compound; space group; functional; result
IrPd3; I4/mmm; r²SCAN; "absorption cross section per unit volume of a small sphere in water from 400 to 700 nm 9.4 μm²/μm³; absorption cross section per unit volume of a small sphere in water from 700 to 1350 nm 1.8 μm²/μm³"
KI2; C2/m; HSE; "calculated minimum direct energy gap 2.40 eV; calculated fundamental gap including spin–orbit effects 2.23 eV; calculated Eg^dir (with SOC) 2.23 eV"
Y3Rh4Zn4; Immm; r²SCAN; "ε″ (interband, 3 eV) 13; ε″ (interband, 5 eV) 5.1"
tetragonal ZrAl₂Ge; No. 139; r²SCAN; "reflectance at 450 nm 59 %; reflectance at 550 nm 58 %; reflectance at 633 nm 58 %; reflectance at 650 nm 57 %"
vacancy-ordered double perovskite cesium zirconium chloride; -; r2SCAN+rVV10; "Zr–Cl nearest-neighbor distance 2.47 Å; Cs–Cl nearest-neighbor distance 3.65 Å"
orthorhombic BaLaON; No. 26; r2SCAN with spin–orbit coupling; "magnitude of the valence-band spin splitting 11 meV; valence-band linear Rashba/Dresselhaus spin-splitting coefficient 0.08 eV Å; conduction-band spin splitting 0.00 meV"
RhIrGaAl; P4mm; r²SCAN; ρλ along the worst axis 21.0 ×10⁻¹⁶ Ω m²
monoclinic La₆Rh₂Ir; No. 14; r²SCAN; "Vzz at the Rh nucleus -11.4 ×10²¹ V/m²; η of the EFG at Rh 0.07"
rhombohedral AgSn₂(PO₄)₃; No. 148; r²SCAN; "average Bader volume per Ag atom 21.4 Å³; average Bader volume per Sn atom 9.4 Å³; average Bader volume per P atom 2.7 Å³; average Bader volume per O atom 15.7 Å³"
CsCuZrBr6; C2; r2SCAN+rVV10 shifted to the HSE06 gap; "photon energy at which the direct absorption coefficient reaches 1 μm⁻¹ 3.08 eV; calculated excess of the optical onset over the energy gap 0.02 eV; photon energy at which the direct absorption coefficient reaches 10 μm⁻¹ 3.17 eV; optical absorption coefficient for vertical transitions at a wavelength of 589 nm 0.00 per μm; ideal PCE at 0.5 μm absorber thickness (direct transitions only) 3.7 %"
tetragonal lanthanum scandate (LaScO₃); No. 140; r²SCAN; "magnitude of the Sc quadrupole coupling constant 13.0 MHz; maximum scandium nuclear quadrupole resonance (NQR) frequency 2.79 MHz"
BaPdO2; P4/mmm; r²SCAN; "absorption cross section per unit volume of a small sphere in water from 400 to 700 nm 7.9 μm²/μm³; absorption cross section per unit volume of a small sphere in water from 700 to 1350 nm 14 μm²/μm³"
Sr2Ga5Al3; Ibam; r²SCAN; average interband ε₂ between 800 and 2500 nm 26
K2SnI2Cl2; C2/m; r2SCAN+rVV10 shifted to the HSE06 gap; "long-wavelength refractive index 2.01; high-frequency relative permittivity 4.03; refractive index n (λ = 589 nm) 2.13; long-wavelength refractive-index anisotropy 0.214; Δn at 589 nm 0.307; Abbe's number 9.9"
orthorhombic SrCaHgP₂; No. 36; HSE; "calculated minimum direct energy gap 1.20 eV; calculated fundamental gap including spin–orbit effects 1.20 eV; calculated Eg^dir (with SOC) 1.20 eV"
monoclinic PrMoO₄; No. 15; r2SCAN+U; formation enthalpy -2.8 eV atom⁻¹